Computed values

1. Q³ α-cristobalite SiO2(101) surface (4.9 SiOH nm⁻²), band of the Si-O stretch of OH bonded to Si (mixed with the bend of OH bonded to Si; motion of the slab's own bonds; 4 modes per cell) at the reacting site before the step O-H* + Hf(NEtMe)4 → O-Hf(NEtMe)3* + HNEtMe, cell area 1.6 nm²: r2SCAN+rVV10 average length of the stretching bonds 1.630 Å, Cartesian force constant of the bonded pair projected onto the bond axis 26.4 eV/Å², relative weight of the specified vibration in the band 50 %
2. the reaction Mo(PhEt)2* + O* → Mo(cyclo[C(CHCH3)CHCHCHCHCH])(PhEt)* + OH* on Mo(111), PhEt: ethylbenzene: harmonic transition-state theory on optB88-vdW//rev-vdW-DF2 (remark: the same calculation in rev-vdW-DF2 missed its lab check on barriers) common logarithm of the rate constant of the back reaction in s⁻¹ per site, at 300 °C and unit coverages -15.7
3. alpha-phase Al2O3 with a clean exposed (0001) plane, ordered monolayer of the carboxylic acid C13H23F3O2 (R-COOH → RCOO* + H*, R = 12,12,12-trifluorododecyl, H* on a surface anion), molecules packed at 3.83 per nm², 3 to a cell: rev-vdW-DF2 (remark: this kind of calculation missed its lab check; such tilts were far too large; includes a rearrangement of the surface; a surface atom has sunk, which raises the work function, and another form may be as low) avg. tail tilt vs. surface normal 46.3 °
4. ionizing electron–Te(SH) collision yielding SH⁺ + Te + 2e in the gas phase: B2GP-PLYP-D3(BJ)//ωB97X-D3(BJ) (remark: not checked against measurements) thermochemical threshold at 0 K 12.52 eV
5. amorphous 2:2:1 indium-gallium-zinc oxide, O atom (bonded to 2 In and 1 Ga; 3.25 Å from the defect) at interstitial H (charge +1; as a hydroxyl; nearest metals Ga at 2.3 Å, Ga at 2.4 Å, Ga at 2.6 Å, Zn at 2.7 Å and In at 2.7 Å): LAK on r2SCAN geometries (remark: such values missed their lab check; a learned potential made the glass) ¹⁷O quadrupolar coupling constant C_Q 3.95 MHz
6. CO2 adsorbed on amorphous InGaZnO4 with 6.9 OH per nm², coverage 0.86 per nm², intact: ωB97M-V//r2SCAN+rVV10 (remark: not checked against measurements; one small patch, and a learned potential made the glass; the surface is metastable, as it has a lower form; at best metastable, as a reacted form is lower in r2SCAN+rVV10; a bond of the surface opens) adsorbate binding energy Eb (more negative = stronger binding) -0.92 eV
7. 4H-silicon carbide, substitutional Zr on the C site (Zr(C)), site 2a, first coordination shell 4 × Si, average site–Si distance 1.89 Å: HSE06 hybrid DFT (remark: less sure for a partly filled d or f shell; the host's gap may be too narrow) transition level ε(+3/+2) measured from the VBM 0.84 eV, transition level ε(+3/+2) measured down from the CBM 2.30 eV, transition level ε(+2/+1) measured from the VBM 1.64 eV, transition level ε(+2/+1) measured down from the CBM 1.50 eV, transition level ε(+1/0) measured from the VBM 2.42 eV, transition level ε(+1/0) measured down from the CBM 0.72 eV
8. sinoite (disilicon dinitride oxide), complex of substitutional B on the Si site and H at an interstitial site (B(Si)–H(i)), charge -1, spin 1/2, about C1 symmetry, nucleus: O with 2 Si at 1.62 Å, 2.49 Å from the atom with the most spin: r2SCAN on HSE06 geometries (remark: this charge is never the stable one) CQ(¹⁷O) -5.17 MHz, net unpaired spin inside the atomic Voronoi polyhedron 0.019 electrons
9. monoclinic HfO2 in P21/c, interstitial C, charge +2: r2SCAN meta-GGA (remark: such values missed their lab check) initial-state shift in O 1s core-electron binding energy (ΔCEBE) from its perfect-crystal value, for a single atom 2.9 Å from the defect center 0.31 eV, initial-state shift in O 1s core-electron binding energy (ΔCEBE) from its perfect-crystal value, for a single atom 3.1 Å from the defect center 0.51 eV, oxygen 1s initial-state core-level shift (CLS) in binding energy with respect to the pristine crystal, for the one atom with the lower value among 2 inequivalent types 3.2 Å from the center of the defect 0.53 eV, initial-state O 1s core-level binding energy shift relative to the pristine crystal for an atom 3.2 Å from the defect center (higher value of 2 inequivalent site types at that distance) 0.67 eV, initial-state shift in O 1s core-electron binding energy (ΔCEBE) from its perfect-crystal value, for a single atom 3.4 Å from the defect center 0.74 eV, initial-state shift in O 1s core-electron binding energy (ΔCEBE) from its perfect-crystal value, for a single atom 4.1 Å from the defect center 0.72 eV
10. dissociation of gas-phase SeO2⁺ into SeO⁺ and O: ωB97M-V//ωB97X-D3(BJ) (remark: not checked against measurements) ΔE_diss(0 K) 2.39 eV
11. rutile SnO2 in P42/mnm, Ga on Sn's site, charge +1, spin 1, about C2v symmetry, nucleus: Sn with 6 O at 2.05 to 2.09 Å, 3.57 Å from the atom with the most spin, mean of 4 alike: PBEsol on HSE06 geometries (remark: not a gapped ground state in this method; the isotropic part lacks core polarization) Fermi contact term of the ¹¹⁹Sn hyperfine interaction 22.5 MHz, anisotropic part (A∥ − a)/2 of the ¹¹⁹Sn hyperfine interaction -0.47 MHz
12. bare Co(0001), reaction aniline → NHPh* + H* (dissociative adsorption), 0.84 nm² cell: r2SCAN+rVV10 ZPE correction to the activation barrier, relative to the adsorbed state -0.21 eV, ΔE_ZPE of the TS with respect to the separated reactants -0.25 eV, ΔE_ZPE of adsorption, prior to reaction -0.04 eV, change in zero-point energy from the separated reactants to the product -0.19 eV